Calculated properties

SbAsNb2O8 (space group P1); LDA; conduction-band effective mass 2.00 m0
TiSi (space group P63/mmc); TPSS; mean density of states in a window of roughly ±0.2 eV centred on E_F 0.257 states/eV per atom
Ba2LaSbO6 (space group R-3, rhombohedral), -1% (0001) biaxial strain; LDA; conduction-band effective mass 0.65 m0
SrCaCu2O4 (space group P4/mmm, tetragonal), -3% (110) biaxial strain; LDA; theoretical electronic band gap 0.0 eV
lanthanum lutetium oxide (LaLuO3) (space group P3m1, trigonal); HSE06@PBE; theoretical minimum direct band gap 6.039 eV [experimental value: LaLuO3 (perovskite, Pnma): optical gap 5.6 eV]
ZrHf2SiO8 (space group P2, monoclinic); PBE; average nearest-neighbor distance at the 6-coordinate Zr site 2.097 Å
HfWO5 (space group Pmn21), -1.5% uniaxial strain along [001], other dimensions held; r2SCAN; conduction-band effective mass 0.81 m0
sulphur (S) (space group P3121, trigonal); PBEsol+D3 (remark: without LO-TO splitting); maximum zone-center phonon frequency (no LO-TO splitting) 423 cm⁻¹ [experimental value: S (orthorhombic (rhombic), Fddd): highest zone-centre phonon 473 cm⁻¹ (polycrystal, 300 K, Raman-active Ag internal mode, Raman scattering)]
CdZnTe2 (space group P3m1, trigonal); PBEsol; a 4.410 Å; c 7.302 Å; theoretical density 5.846 g/cm^3; mean distance to the closest neighbouring atom 2.673 Å; shortest Te–neighbor distance in the first coordination shell 2.628 Å; largest Te–ligand distance in the first coordination shell 2.790 Å
GeSc2SeTe3, sheet; MS2 (remark: doubtful); EA 4.7 eV
cubic YSn3; PBE; average volume per atom 26 Å^3/atom
rock-salt zinc(II) oxide, +1% uniaxial deformation along [110]; GW (G0W0@PBE); theoretical electronic band gap 2.2 eV [experimental value: unstrained ZnO (hexagonal, P63mc): band gap 3.3 eV]
chromium niobate (CrNbO4) (space group Cmcm, orthorhombic), keeping the CrVO4 lattice; r2SCAN; maximum atom-resolved spin moment 2.822 μB
BaSrHf2O6 (space group Pmm2), +3.6% uniaxial strain along [001], other dimensions held; PBEsol; theoretical electronic band gap 3.4 eV
Sb2SSeTe (space group R3m, rhombohedral), -0.75% (0001) biaxial strain; PBE+D3(BJ); frequency of the lowest Γ-point optical mode (negative values denote imaginary frequencies) 49.10 cm⁻¹
Ti5C2N3 (space group R-3m, rhombohedral); PBEsol; mean density of states in a window of roughly ±0.2 eV centred on E_F 0.315 states/eV per atom
potassium nitrate phase IV, +3% (001) biaxial strain; LDA; theoretical electronic band gap 2.9 eV
Al8Te2Se3S3 (space group Cm); r2SCAN+D3(BJ); a 16.66 Å; unit-cell parameter b 3.763 Å; c 12.98 Å; theoretical density 3.300 g/cm^3; mean distance to the closest neighbouring atom 2.422 Å; conventional-cell β 95.96 deg
MgCd2ZnS4 (space group P3m1, trigonal), P3m1 configuration, 10% heteroatomic pairs; MACE-MPA-0 (machine-learned potential); E_f -0.9 eV atom⁻¹
Al2SeS, sheet, on the lattice of Ga2SeS; HSE06; theoretical minimum direct band gap 3.454 eV
Ge8SSe7 (space group Pm, monoclinic), +3% (001) biaxial strain; rev-vdW-DF2; a 9.006 Å; unit-cell parameter b 3.982 Å; c 10.82 Å; theoretical density 4.989 g/cm^3; mean distance to the closest neighbouring atom 2.561 Å; shortest Ge–neighbor distance in the first coordination shell 2.432 Å
Ni3AgCu2Sn2 (space group Pmm2, orthorhombic); PBE; a 4.355 Å; unit-cell parameter b 5.720 Å; c 4.661 Å; theoretical density 9.274 g/cm^3; mean distance to the closest neighbouring atom 2.649 Å; shortest Cu–neighbor distance in the first coordination shell 2.636 Å
LiAg3V4O12 (space group Cm, monoclinic); PBE+U; a 17.70 Å; unit-cell parameter b 3.622 Å; c 8.114 Å; conventional-cell β 103.5 deg
zirconium ditelluride (ZrTe2) (space group P-3m1, trigonal), 3 GPa; PBE; mean density of states in a window of roughly ±0.2 eV centred on E_F 0.356 states/eV per atom; mean Fermi velocity ⟨v_F⟩ 5.901 10⁵ m/s